DFT results

tetragonal LaRhIrSb2 [No. 129]
functional: r²SCAN
nearest-neighbour Ir–Sb distance: 2.61 Å
nearest-neighbour Rh–Sb distance: 2.66 Å
nearest-neighbour La–Rh distance: 3.46 Å

monoclinic Cu2ZrSeS2 [No. 12]
functional: r²SCAN
nearest-neighbour Cu–S distance: 2.26 Å
nearest-neighbour Cu–Se distance: 2.38 Å
nearest-neighbour Zr–S distance: 2.52 Å

triclinic C13H15NO2 [No. 2]
functional: r2SCAN+rVV10
nearest-neighbour H–O distance: 1.00 Å
nearest-neighbour C–H distance: 1.08 Å
nearest-neighbour C–N distance: 1.29 Å
NN C–C separation: 1.35 Å
nearest-neighbour C–O distance: 1.36 Å

monoclinic C5H8O4 [No. 15]
functional: r2SCAN+rVV10
nearest-neighbour H–O distance: 1.01 Å
nearest-neighbour C–H distance: 1.09 Å
nearest-neighbour C–O distance: 1.23 Å

monoclinic La6Sb2TeS3 [No. 12]
functional: r2SCAN+rVV10
nearest-neighbour La–S distance: 2.96 Å
nearest-neighbour La–Sb distance: 3.19 Å
nearest-neighbour La–Te distance: 3.23 Å

monoclinic FeNiPt [No. 8]
functional: r²SCAN
nearest-neighbour Fe–Pt distance: 2.56 Å
nearest-neighbour Fe–Ni distance: 2.58 Å
nearest-neighbour Ni–Pt distance: 2.58 Å

LaMn2SiC [Cmcm]
functional: r²SCAN
nearest-neighbour Mn–C distance: 1.90 Å
nearest-neighbour Mn–Si distance: 2.52 Å
nearest-neighbour La–C distance: 2.74 Å

monoclinic Sc3CSe [No. 11]
functional: r²SCAN
nearest-neighbour Sc–C distance: 2.25 Å
nearest-neighbour Sc–Se distance: 2.78 Å